Task: estimate the HSE06 result for indium interstitial migration in B3 aluminium arsenide (path: the lowest for long-range travel, charge +3) (remark: a rival form or path lies close; not checked against measurements).
Answer: ΔVm (> 0 if the migration barrier rises under compression) -1.9 Å^3, biaxial strain sensitivity of the activation energy for migration, (001) plane, tension positive, signed minimum over orientations 8 meV/%, biaxial strain sensitivity of the activation energy for migration, (001) plane, tension positive, signed maximum over orientations 12 meV/%, minimum strain derivative of the migration barrier over orientations, uniaxial stress along [110] (tensile strain positive) -31 meV/% and highest change in migration barrier per unit tensile strain over all orientations, uniaxial stress along [110] 43 meV/%

Task: estimate the r²SCAN result for zirconium interstitial migration in hexagonal lanthanum(III) oxide (P-3m1) (path: the lowest for long-range travel within one plane, charge +2) (remark: a rival form or path lies close; not checked against measurements).
Answer: ΔVm (> 0 if the migration barrier rises under compression) 22.9 Å^3

Q: What does r²SCAN give for sulfur interstitial migration in zincblende boron nitride (path: the lowest for long-range travel, charge +2) (remark: a change of spin could lower the barrier; a rival form or path lies close; not checked against measurements)?
A: The ΔVm (> 0 if the migration barrier rises under compression) is -0.6 Å^3, the biaxial strain sensitivity of the activation energy for migration, (001) plane, tension positive, signed minimum over orientations is -186 meV/%, the biaxial strain sensitivity of the activation energy for migration, (001) plane, tension positive, signed maximum over orientations is 143 meV/%, the minimum strain derivative of the migration barrier over orientations, uniaxial stress along [110] (tensile strain positive) is -105 meV/% and the highest change in migration barrier per unit tensile strain over all orientations, uniaxial stress along [110] is 85 meV/%.

Task: estimate the HSE06 result for cobalt interstitial migration in sinoite (disilicon dinitride oxide) (path: the lowest for long-range travel along one line, charge 0) (remark: a rival form or path lies close; not checked against measurements).
Answer: ΔVm (> 0 if the migration barrier rises under compression) 1.1 Å^3

Task: estimate the PBEsol result for antimony interstitial migration in 3C-gallium(III) phosphide (path: the lowest for long-range travel, charge +1) (remark: a rival form or path lies close; not checked against measurements).
Answer: ΔVm (> 0 if the migration barrier rises under compression) -4.2 Å^3, biaxial strain sensitivity of the activation energy for migration, (001) plane, tension positive, signed minimum over orientations 5 meV/%, biaxial strain sensitivity of the activation energy for migration, (001) plane, tension positive, signed maximum over orientations 35 meV/%, minimum strain derivative of the migration barrier over orientations, uniaxial stress along [110] (tensile strain positive) -77 meV/% and highest change in migration barrier per unit tensile strain over all orientations, uniaxial stress along [110] 81 meV/%

Q: What does PBEsol give for iron interstitial migration in monoclinic zirconium oxide (path: the lowest for long-range travel along one line, charge +3) (remark: a change of spin could lower the barrier; a rival form or path lies close; not checked against measurements)?
A: The ΔVm (> 0 if the migration barrier rises under compression) is 7.2 Å^3.